{"formula": "Al2O3", "case": "(0001) film, ca. 9 Å thick, outermost aluminum exchanged for indium", "xc": "GGA-PBE", "electron affinity [eV]": 2.4}
{"formula": "Cu3In2AlO6", "sg": "C2/m", "case": "(100) surface, 7.0 Å film", "xc": "SCAN", "electron affinity [eV]": 5.5}